- Y₂Ru₅B₄ (space group Fmmm): r2SCAN mean ε2 over 800–2500 nm (interband only, no Drude term) 45
- SrCuP2 (space group Cmcm): r2SCAN mean ε2 over 800–2500 nm (interband only, no Drude term) 11
- Pd₃Ag₂Au (space group P2₁/m): r2SCAN mean ε2 over 800–2500 nm (interband only, no Drude term) 28
- ZrZnGe (space group Pnma): r2SCAN mean ε2 over 800–2500 nm (interband only, no Drude term) 38
- Y₃Zn₂Si₃ (space group Cmcm): r2SCAN mean ε2 over 800–2500 nm (interband only, no Drude term) 26
- Zr₂Pt₂Ge (space group P4/mbm): r2SCAN mean ε2 over 800–2500 nm (interband only, no Drude term) 38
- Y3Pd7As4 (space group C2/m): r2SCAN mean ε2 over 800–2500 nm (interband only, no Drude term) 27
- La₂Pd₆As (space group R3̄m): r2SCAN mean ε2 over 800–2500 nm (interband only, no Drude term) 23
- Zr₂ZnGa₃ (space group Fmmm): r2SCAN mean ε2 over 800–2500 nm (interband only, no Drude term) 25
- Zr₆SiAs₂ (space group P6̄2m): r2SCAN mean ε2 over 800–2500 nm (interband only, no Drude term) 34
- Hf₂Pt₃Au (space group P4mm): r2SCAN mean ε2 over 800–2500 nm (interband only, no Drude term) 14
- PdPt2In2 (space group C2/c): r2SCAN mean ε2 over 800–2500 nm (interband only, no Drude term) 38